First-principles data

When the (110) surface of MgGaVO4 in P4122 is calculated with r2SCAN+U, the H adsorption energy at an anion site is -0.97 eV.
When the (010) facet of CaLaMgO₆Ta in Pc, #7 is calculated with DFT-r2SCAN, the H adsorption energy at an anion site is 0.75 eV.
When the (01-12) facet of Ca₂O₆SbY in R-3, #148 (on: anion) is calculated with DFT-r2SCAN, the H adsorption energy at an anion site is -0.50 eV.
We ran DFT-r2SCAN on the (0001) facet of O₁₂TeY₆ in R-3, #148 and found that its H adsorption energy at an anion site is -0.16 eV.